At the r2SCAN meta-GGA level, TiNbN2 (P4/mmm) (+1.6% biaxial strain in the (001) plane, other dimensions held) shows a mean distance to the nearest neighbour of 2.159 Å, a shortest distance from Ti to its first shell of neighbours of 2.159 Å and a longest distance from Ti to its first shell of neighbours of 2.206 Å.
According to r2SCAN meta-GGA, Y2Co6Al3B (P-6m2) (on the lattice of Y2Ir6Al3B) has a mean distance to the nearest neighbour of 2.440 Å and a mean distance from the Co site to its 8 nearest neighbours of 2.599 Å.
At the DFT (PBEsol) level, BaCo$_{2}$Si (No. 194) shows a mean distance to the nearest neighbour of 2.497 Å, a lattice constant a of 4.029 Å and a mean distance from the Co site to its 6 nearest neighbours of 2.350 Å.
At the DFT (PBEsol) level, an ultrathin sheet of NpSO$_{5}$ (+1.2% biaxial strain in its plane) shows a mean distance to the nearest neighbour of 1.637 Å, a height between the outermost atoms of 3.308 Å, a shortest distance from O to its first shell of neighbours of 1.550 Å and a longest distance from O to its first shell of neighbours of 1.750 Å.
At the r2SCAN meta-GGA level, BaNiIrSi$_{2}$ (No. 119) (on the lattice of BaPtIrSi2) shows a mean distance to the nearest neighbour of 2.578 Å and a mean distance from the Ni site to its 4 nearest neighbours of 2.341 Å.
At the r2SCAN meta-GGA level, ordered Nb$_{0.3}$Ta$_{0.7}$ (No. 12) (on the lattice of Nb3Mo7) shows a mean distance to the nearest neighbour of 2.751 Å and a mean distance from the Ta site to its 8 nearest neighbours of 2.767 Å.
At the DFT (PBEsol) level, Mg₄SSe₆Sn₄Te (Cm, no. 8) (in the Mg₄Zn₄TeSSe₆ lattice) shows a mean distance to the nearest neighbour of 2.604 Å and a mean distance from the Sn site to its 4 nearest neighbours of 2.829 Å.
At the r2SCAN meta-GGA level, Hf$_{3}$VN (No. 221) (on the lattice of Hf3TaN) shows a mean distance to the nearest neighbour of 2.399 Å and a mean distance from the V site to its 12 nearest neighbours of 3.134 Å.
According to DFT (PBEsol), gadolinium niobate (No. 15) (+3% biaxial strain in the (001) plane, other dimensions held) has a mean distance to the nearest neighbour of 1.966 Å, a shortest distance from O to its first shell of neighbours of 1.860 Å and a longest distance from O to its first shell of neighbours of 1.915 Å.
At the r2SCAN meta-GGA level, V$_{2}$CoGa (No. 71) (+2.25% shear strain between [001] and [010]) shows a mean distance to the nearest neighbour of 2.473 Å, a shortest distance from Ga to its first shell of neighbours of 2.473 Å and a longest distance from Ga to its first shell of neighbours of 3.004 Å.
According to r2SCAN meta-GGA, Pt3Cu3Ga2 (Pmmm) (on the lattice of Ag3Cu3Ga2) has a mean distance to the nearest neighbour of 2.703 Å and a mean distance from the Pt site to its 12 nearest neighbours of 2.742 Å.
At the r2SCAN meta-GGA level, Rh$_{6}$PdCu (No. 12) (+1.5% biaxial strain in the (001) plane, other dimensions held) shows a mean distance to the nearest neighbour of 2.667 Å, a shortest distance from Pd to its first shell of neighbours of 2.698 Å and a longest distance from Pd to its first shell of neighbours of 2.737 Å.